DFT results

According to WC, B3In2N3P2 (Cm) (at 5 GPa) has a hole effective mass (harmonic mean over directions) of 0.604 m0. At the DFT (PBE) level, magnesium zinc selenide (MgZn2Se3) (Pmm2) shows an electron effective mass m* of 0.13 m0.